[r2SCANh] ZnHfWO6 [P-421m, #113]: heat of formation = -2.6 eV atom⁻¹
[r2SCAN+DMFT at 600 K with a fixed double counting, paramagnetic] Mn2GaGe [I4/mmm, #139], double counting: fixed, kelvin: 600: calculated paramagnetic-phase band gap from dynamical mean-field theory = 0.0 eV, maximum persistent local moment μ_loc (one Cartesian component, paramagnetic DMFT) = 2.98 μB, largest single-axis instantaneous local moment from dynamical mean-field theory = 3.27 μB
[DFT-r2SCAN] SrTiInSi2 [P42/mmc, #131]: crystallographic density Dx = 4.79 g cm⁻³, energy above the convex hull of competing phases = 252 meV per atom, E_coh = 4.02 eV atom⁻¹, DOS at EF = 0.63 per eV per atom
[DFT-r2SCAN] Tb3SnB [Pm-3m, #221] (remark: 4f moments left out): magnetic moment = 0.0 μB/atom
[G0W0@r2SCAN, before the exciton] BeB2O4 [I-42d, #122]: calculated fundamental gap from G0W0 without electron–hole interaction = 11.09 eV
[r2SCAN+rVV10] SiTeSe [C2/m, #12]: heat of formation = -0.3 eV atom⁻¹
[r2SCAN+rVV10] La2BiS5 [Pbam, #55]: heat of formation = -1.7 eV atom⁻¹
[DFT-r2SCAN] CaMg3Nb5 [Pmma, #51]: cell volume per atom = 21 Å^3/atom
[DFT-r2SCAN] Sr5As2S2 [Pnma, #62]: cell volume per atom = 31 Å^3/atom
[DFT-r2SCAN] CaNi2SiH [Cmcm, #63]: cell volume per atom = 13 Å^3/atom
[DFT-r2SCAN] Ga7Al4As11 [Imm2, #44]: bulk modulus K = 74 GPa
[r2SCAN+U+rVV10] MnFeO2(OH) [Pna21]: crystallographic density Dx = 4.43 g cm⁻³, energy above the convex hull of competing phases = 66 meV per atom
[DFT-r2SCAN] Be3P2 [I41/acd]: cell volume per atom = 13 Å^3/atom
[DFT-r2SCAN] YMo2N5 [P4/mmm]: cell volume per atom = 14 Å^3/atom
[r2SCAN+rVV10] Au2HfS3 [P-1, #2]: crystallographic density Dx = 8.27 g cm⁻³, energy above the convex hull of competing phases = 115 meV per atom, E_coh = 4.74 eV atom⁻¹
[DFT-r2SCAN] Fe9Al13Ge2 [P2/m]: cell volume per atom = 12 Å^3/atom